formula; space group; case; method; remark; result
Al2BP3; No. 156; at 4.5 GPa; r²SCAN; -; "lowest optical phonon at the zone centre (negative if imaginary) 93.83 cm⁻¹; mean lattice thermal conductivity at 300 K 40.84 W/(m K); lattice thermal conductivity across the c axis at 300 K 40.93 W/(m K); lattice thermal conductivity along the c axis at 300 K 40.66 W/(m K); mean lattice thermal conductivity at 300 K with a single isotope of each element 41.06 W/(m K)"
LuLaCs2S4; No. 164; -; GGA-PBEsol; -; static dielectric constant 13.2
MgAs2O6; C2/m; -; GGA-PBEsol; -; formation energy -1.52 eV/atom
La6AsP3Se2; C2; +2.4% biaxial strain in the (100) plane, other dimensions held; GGA-PBEsol; -; "density of states within about 0.4 eV of the Fermi level 0.360 states/eV per atom; energy relative to the unstrained cell 16.23 meV/atom; mean in-plane stress, positive in tension 3.790 GPa"
Mg3BeSe4; No. 121; -; PBEsol+D3(BJ); -; formation energy -1.05 eV/atom
Li3ReO4; I-42m; at 10 GPa; evGW0@r2SCAN; -; computed band gap 2.35 eV
La5YAu4Ga2; I4mm; -; PET-OMat-S (machine-learned potential); without LO-TO splitting; highest zone-center phonon frequency 158 cm-1
Cu2PtTi; No. 123; -; SCAN; -; "density of states within about 0.2 eV of the Fermi level 1.149 states/eV per atom; mean Fermi velocity 2.645 10⁵ m/s"
hexagonal LiO; -; +0.8% biaxial strain in the (0001) plane; PET-OMat-S (machine-learned potential); -; "energy relative to the unstrained cell 0.727 meV/atom; mean in-plane stress, positive in tension 1.721 GPa"
GaInAl2AsSb3; No. 38; -; PET-MAD-S 1.6 (machine-learned potential); -; lowest optical phonon at the zone centre (negative if imaginary) 30.72 cm⁻¹
Sn2Ge2PAs3; No. 5; -; PET-OMAD-S (machine-learned potential); -; formation energy 0.13 eV/atom
Al3Ni5; No. 65; -; HSE12s; -; computed band gap 0.00 eV
Fr2AgScBr2Cl4; I4/mmm; -; r²SCAN; doubtful; mean electron effective mass 0.60 m_e
Sn3Ge5; No. 8; +3% biaxial strain in the (001) plane, other dimensions held; rSCAN; -; density of states within about 0.2 eV of the Fermi level 0.051 states/eV per atom
Mg2HgZn5S8; P3m1; -; r2SCAN+rVV10; -; mean electron effective mass 0.25 m_e
VNb3Se10; No. 6; -; rVV10; -; mean distance from the Se site to its first shell of neighbours 2.527 Å
Al3RhS6; No. 148; -; r2SCAN+D3(BJ); -; "mean electronic relative permittivity 9.605; long-wavelength refractive index (mean over directions) 3.099"
Ga7P4As3; R3m; on the lattice of Al7P4As3; GGA-PBEsol; doubtful; "mean electronic relative permittivity 12.01; long-wavelength refractive index (mean over directions) 3.466"
KRbNaInF6; F-43m; -; PET-MAD-S 1.6 (machine-learned potential); -; formation energy -3.03 eV/atom
In3AlP4; No. 8; -; PET-OMAD-S (machine-learned potential); -; formation energy -0.28 eV/atom
Ga2Al2LuN5; No. 160; -; r²SCAN; -; volume 11.9 Å³/atom
CuAu2Ta; No. 123; -; PET-OMat-S (machine-learned potential); -; volume 16.3 Å³/atom
ZnCdMgSe2S; No. 5; -; r2SCAN-L; -; hole mass (harmonic mean over directions) 0.428 m_e
scheelite-type VLuO4; -; at 5 GPa; HSE; -; change in volume -2.891 %
SnIr3Ti3Li3Si2; No. 44; +2.25% biaxial strain in the (100) plane; rev-vdW-DF2; -; "energy relative to the unstrained cell 13.47 meV/atom; mean in-plane stress, positive in tension 6.658 GPa"
W8SiGe3; No. 89; -; MACE-MPA-0 (machine-learned potential); -; volume 14.7 Å³/atom
InNi; No. 194; -; BEEF-vdW; -; computed band gap 0.00 eV
NiTe; No. 166; -; optB86b-vdW; -; "density of states within about 0.2 eV of the Fermi level 0.684 states/eV per atom; mean Fermi velocity 5.020 10⁵ m/s"
TaLuS4; No. 15; -; r²SCAN; -; hole mass (harmonic mean over directions) 0.421 m_e
FeMn; No. 65; -; vdW-DF2; doubtful; "density of states within about 0.2 eV of the Fermi level 1.588 states/eV per atom; spin polarisation near the Fermi level -11.14 %; largest spin moment on one atom 0.721 μB"
SnNbSc; No. 129; on the lattice of ScNbGe; GGA-PBEsol; -; "density of states within about 0.2 eV of the Fermi level 0.952 states/eV per atom; Drude plasma energy (mean over directions) 4.140 eV; Drude plasma energy (in the basal plane) 4.432 eV; Drude plasma energy (along c) 3.484 eV; resistivity times mean free path, ρλ (mean over directions) 11.02 10⁻¹⁶ Ω m²; resistivity times mean free path, ρλ (in the basal plane) 10.34 10⁻¹⁶ Ω m²"
AlGa5N2Sb4; No. 156; -; HISS; -; volume 22.4 Å³/atom